Calculated properties

Within DFT (r2SCAN), In3NAs2 (P3m1) is found to have a density of states within about 0.4 eV of the Fermi level of 0.098 states/eV per atom. Within DFT (r2SCAN), H substituting for N (next to 1 Hf and 5 Zr) in HfZr2N3 (I4/mmm) (1 in 15) is found to have a density of states within about 0.4 eV of the Fermi level of 0.300 states/eV per atom. A neutral C interstitial in TaWMoN3 (R3) (24-atom cell) was studied in DFT (LDA), where its density of states within about 0.4 eV of the Fermi level equals 0.402 states/eV per atom. Within rev-vdW-DF2, a neutral W vacancy in TiWSi4 (F222) (36-atom cell) is found to have a density of states within about 0.4 eV of the Fermi level of 0.339 states/eV per atom. Within DFT (r2SCAN), IrRuO4 (Cmmm) is found to have a density of states within about 0.4 eV of the Fermi level of 0.457 states/eV per atom. Within rSCAN, neutral antisite bismuth on the thallium sublattice in Bi2Tl (P6/mmm) (36-atom supercell) is found to have a density of states within about 0.4 eV of the Fermi level of 0.463 states/eV per atom. Within DFT (r2SCAN), Co substituting for Fe in tetragonal Fe2B (I4/mcm) (1 in 16) is found to have a density of states within about 0.4 eV of the Fermi level of 0.483 states/eV per atom, a spin polarisation near the Fermi level of -46.16 %, a net spin moment of the cell of 35.92 μB and a largest spin moment on one atom of 2.524 μB. Substitutional bismuth on the tellurium site (site 4 of 5) in In2Sb2SeTe5 (Cm) (20% Bi doping) was studied in r²SCAN+D3(BJ), where its density of states within about 0.4 eV of the Fermi level equals 0.326 states/eV per atom. Within DFT (r2SCAN), substitutional chromium on the iridium site in rutile IrO2 (site fraction 1/8) is found to have a density of states within about 0.4 eV of the Fermi level of 0.401 states/eV per atom and a spin polarisation near the Fermi level of 3.98 %. Within DFT (r2SCAN), GaIn2Au3Sb2 (Pmm2) is found to have a density of states within about 0.4 eV of the Fermi level of 0.376 states/eV per atom. A neutral lithium monovacancy (next to 3 Ge, 4 Hg, 4 Li and 3 Mg) in Hg2MgLi4Ge (R3m) (32-atom supercell) was studied in r²SCAN+D3(BJ), where its density of states within about 0.4 eV of the Fermi level equals 0.242 states/eV per atom. An atomically thin sheet of Sn2Ta2Se5S3 was studied in WC, where its density of states within about 0.4 eV of the Fermi level equals 0.340 states/eV per atom and its energy of mixing from TaSnS4 and TaSnSe4 as such sheets equals -7.747 meV/atom.